Calculated properties

amorphous phase of InGaZnO4 (3 K/ps quench), O atom (bonded to 2 Ga and 1 Zn at 1.86 to 2.00 Å), non-defective cell, melt-quench realization 3 by DFT (r2SCAN) (remark: such values missed their lab check; a learned potential made the glass) -> ¹⁷O quadrupole coupling constant (C_Q) 3.18 MHz, η_Q 0.73